* 4H-SiC (P63mc), Cl on C's site next to P on C's site: r2SCAN meta-GGA (remark: Cl_C–P_C(+4) may not be converged) binding energy (positive if they attract) (Cl_C(+3) + P_C(+1) → Cl_C–P_C(+4)) -1.29 eV
* AgCd₂AlS₄ (I4̄2m), substitutional dysprosium impurity at the cadmium site: r2SCAN with HSE06 band edges (remark: 4f levels left out) transition level above valence band (+1/0) 2.43 eV, transition level below conduction band (+1/0) 0.04 eV
* β-magnesium sulfate, copper at an interstitial site: r2SCAN with HSE06 band edges (remark: further charges may be stable) emission width at 300 K (electron capture at charge +2) 0.83 eV
* monoclinic zirconia, substitutional strontium impurity at the zirconium site complexed with a substitutional germanium impurity at the zirconium site: HSE06 hybrid DFT (remark: the host may rearrange around Ge_Zr–Sr_Zr(+1); a lower state of Ge_Zr–Sr_Zr(+1) may be missing; the host may rearrange around Sr_Zr(+2)) binding energy (positive if they attract) (Fermi level at the host's own trapped hole's level) 0.77 eV
* Cu₂HgSiTe₃Se (Cm), substitutional lanthanum impurity at the mercury site, Δμ at the growth limit of lowest defect ΔHf: r2SCAN+rVV10 with HSE06 band edges formation energy with Fermi level in mid gap 2.03 eV
* (101̄0)-oriented V₄Al₂₃ surface (P6₃/mmc), terminated by V over 4 Al and 2 Al: r2SCAN meta-GGA work function 4.5 eV
* Cu₂HgSnTe₄ (I4̄2m), dilute-limit Ge incorporation: r2SCAN+rVV10 (remark: it replaces Sn) heat of solution at saturation 0.09 eV, change of volume -12.5 Å³ per solute atom
* BABF (P6̄2c), oxygen monovacancy: r2SCAN with HSE06 band edges (remark: further charges may be stable) zero phonon line (hole capture at charge +1) 4.17 eV, relaxation energy (hole capture at charge +1) 3.20 eV, mean phonon energy (hole capture at charge +1) 76 meV, lower bound on the Huang Rhys factor (hole capture at charge +1) 42.4, classical barrier to nonradiative capture (hole capture at charge +1) 0.07 eV
* (010)-oriented ScTi₂N surface (Cmmm), terminated by Ti over ScN: r2SCAN meta-GGA outer atoms move out from slab middle (Ti) -0.09 Å
* IrSbS (Pbca), substitutional selenium impurity at the sulfur site, Δμ at the growth limit of lowest defect ΔHf: r2SCAN with HSE06 band edges formation energy with Fermi level at valence band top (charge 0) 0.11 eV
* Cu₂MoSe₄ (P4̄2m), small electron polaron: r2SCAN+rVV10 (remark: no self-trapped carrier was found) trapping energy 0.00 eV
* Ba2CaC6O6N6 (R-3), Si on N's site, in equilibrium with the phases into which the crystal would decompose: r2SCAN with HSE06 band edges formation energy with Fermi level at valence band top (charge +3) 2.89 eV, formation energy with Fermi level at valence band top (charge +2) 3.74 eV, formation energy with Fermi level at valence band top (charge +1) 5.85 eV, formation energy with Fermi level at valence band top (charge 0) 9.04 eV, formation energy with Fermi level at valence band top (charge -1) 12.40 eV